Computed values

PBEsol ΔSCF on r²SCAN+rVV10 geometries run on clean amorphous Al₂O₃ surface, surface Al atom (bonded to 3 O, and to N of the adsorbate; 0.2 Å below the adsorbate-free surface's top heavy atom) beside intact adsorbed HNMe2, θ = 0.90 nm⁻² (remark: one small patch, and a learned potential made the glass; its calibration, in a metal, may not carry over) finished: Al 2p3/2 core-level binding energy (CLBE, from the surface's pre-adsorption vacuum level, aligned to one measured peak) = 79.00 eV
r²SCAN molecular dynamics run on Br/Si(100)-(2×1) (two Br per dimer, one on each atom), one impact of a neutral 25 eV Kr atom, 0° incidence (along the normal), aimed 0.1 Å from the top Si atom, passing an Br 2.1 Å above the top at 0.77 Å and an Si at the top at 0.10 Å, slab temperature 0 K, depths from the uppermost host atom, positive into the slab (remark: one trajectory, not a mean) finished: depth of the projectile at t = 1.3 fs = -6.00 angstrom, depth of the projectile at t = 9.8 fs = -5.35 angstrom, depth of the projectile at t = 18.4 fs = -4.70 angstrom, depth of the projectile at t = 27.3 fs = -4.06 angstrom, depth of the projectile at t = 38.4 fs = -3.45 angstrom, depth of the projectile at t = 41.3 fs = -3.34 angstrom
r²SCAN+rVV10//rev-vdW-DF2 run on reaction Si2H6* → 2 SiH3* on Co/Si-terminated CoSi(100) precovered with 0.6 iPr-dad per nm², 1.56 nm² cell, iPr-dad: 1,4-diisopropyl-1,4-diazabutadiene (remark: the same calculation in rev-vdW-DF2 missed its lab check on clean surfaces' barriers; the energy of spin polarization is rev-vdW-DF2's; the slab's lower magnetic state isn't used) finished: reverse reaction barrier with respect to separately adsorbed products = 1.52 eV
optB88-vdW//rev-vdW-DF2 run on SiH₃ adsorbed on Mo(321) with an F precoverage of 10.8 nm⁻², in-plane cell area 1.11 nm² (remark: the same calculation in rev-vdW-DF2 missed its lab check on clean surfaces; the layer rearranges into a higher form than its reference, and a lower one may exist) finished: formation energy (reference species: SiH₄(g), H₂(g)) = -0.64 eV, E_ads − E_ads(clean surface), positive if weaker = 1.60 eV
ωB97M-V//ωB97X-D3(BJ) run on reactant complex (RC) of the protolysis Ti(NH₂)₂F₂(g) + NH₃(g) → Ti(NH₂)₃F(g) + HF(g), S = 0 (remark: not checked against measurements) finished: ΔH_298 with respect to the isolated reactants = -51.7 kJ/mol
HSE06-D3(BJ)//r²SCAN+rVV10 run on (001) facet of CuCl₂, reaction Cu* + 2 Cl* + HNMe2(g) → Cu vacancy + CuCl(NMe2)(g) + HCl(g) at a top Cu atom (originally bonded to 4 Cl), surface area of 1.67 nm² per cell (remark: r2SCAN+rVV10 missed its lab check on which materials etch; a lower magnetic state may exist; its electronic state is in doubt) finished: overall reaction energy, normalized per atom removed = 3.81 eV
rev-vdW-DF2//r²SCAN+rVV10 run on amorphous Ta₂O₅ with 4.7 OH/nm², reaction O-Hf(NMe2)3* + H2O → O-Hf(NMe2)2(OH)* + HNMe2 (co-reactant's ligand exchange; following O-H* + Hf(NMe2)4 → O-Hf(NMe2)3* + HNMe2; the grafted Hf is bonded to one O and one OH of the surface), A = 1.27 nm² per surface cell (remark: not checked against measurements; one patch of a glass that a learned potential made; other bonds change too; the starting surface has a lower form) finished: energy of reaction between isolated reactants and isolated products = -1.21 eV, reaction energy from separated reactants to adsorbed products, before desorption = -1.66 eV, desorption energy E_des (gaseous product) = 0.45 eV
r²SCAN ΔSCF on HSE06 geometries run on SiO₂/Si₀.₅Ge₀.₅(001) system with the in-plane lattice parameter fixed to that of Si, O atom (bonded to 2 Si at 1.60 to 1.63 Å with an angle of 143°; 2.6 Å from the defect's centre; 1.3 Å into the Si0.5Ge0.5 from the interface) at interstitial H (charge +1; 1.8 Å into the Si0.5Ge0.5 from the interface) in a stack (remark: atoms' shifts narrowly missed their lab check; one small model of the interface; the alloy is an ordered stand-in; includes a wider rearrangement of the stack) finished: O 1s chemical shift relative to the same atom in the absence of the defect = 0.81 eV